At the rev-vdW-DF2 level, Y2Ge2Te5 (P-3m1) (on the lattice of Sc2Ge2Te5) shows a calculated VBM–CBM gap of 0.84 eV.
At the r2SCAN meta-GGA level, Mo2S3Te (P3m1) shows a calculated minimum direct band gap of 1.005 eV.
According to SevenNet-0 (machine-learned potential), CrHI (P6_3/mmc) has a c44 of 13.17 GPa, a νH of 0.223, a polycrystalline longitudinal elastic wave velocity vl of 3.563 km/s, a transverse sound velocity vt of the polycrystalline aggregate of 2.128 km/s and an elastic Debye temperature θD of 253.1 K.
According to DFT (PBEsol), silver bifluoride (AgHF2) (R-3m) (on the lattice of NaHF2) has a lowest zone-centre optic mode frequency (negative when imaginary) of 126.7 cm⁻¹.
According to vdW-DF2, zeta′-Au5Sn has a near-Fermi-level density of states (DOS, window half-width ≈ 0.2 eV) of 0.330 states/eV per atom.
According to PBE+U, Cd2AsVO6 (Cmc21) has an E_f of -1.77 eV per atom.
According to r2SCAN meta-GGA, TaW2Mo3C6 (P3m1) (+1.5% biaxial strain in the (0001) plane) has a cell length a of 2.978 Å, a cell parameter along the c axis of 16.95 Å, a crystal density of 11.59 g/cm^3, a ⟨dNN⟩ of 2.211 Å, a shortest Ta–X distance (X in the first shell) of 2.278 Å and a longest center-to-vertex distance in the Ta coordination polyhedron of 2.280 Å.
According to DFT (PBEsol), Ga5P2As2Sb (Imm2) has a bulk modulus B0 of 70 GPa.